First-principles data

compound & space group & system & theory & remark & result \\
\hline
PdAu2Sn2Sb2 & C2/m & (010) surface, 10.6 Å film & r2SCAN+SOC & - & electronic density of states near the Fermi level (within about 0.2 eV) 0.425 states/eV per atom \\
tetragonal Rh$_{2}$Ru & I4/mmm & - & r2SCAN & - & lattice parameter along the a axis 2.681 Å; c-axis length 11.39 Å \\
La4H8Br3Cl & Pm & - & r2SCAN+D3(BJ) & - & electron effective mass 2.48 m_0 \\
monoclinic In$_{2}$Cu$_{3}$Pd$_{4}$(010) surface & C2/m & 8.1 Å slab & HSE06 & doubtful: it includes the strain energy of another functional's geometry & γ$_{surf}$ 1.27 J/m^2 \\
cubic Cu$_{4}$ZrLi & F$\bar{4}$3m & - & HSE06 & - & electronic density of states near the Fermi level (within about 0.4 eV) 0.392 states/eV per atom \\
monoclinic SnPb$_{4}$Se$_{2}$Te$_{3}$ & C2/m & - & r2SCAN & - & shortest interatomic contact 3.064 Å \\
Ga2AsBi & I-42d & - & vdW-DF3-opt2 & - & C33 74.76 GPa; C44 34.86 GPa; Hill-averaged Poisson ratio 0.261 \\
Ga5Al3N6As2 & P3m1 & neutral As-on-Ga antisite (site 5 of 5), 48-atom cell, from the pure elements & r2SCAN+SOC & doubtful & E$_{form}$ 3.15 eV \\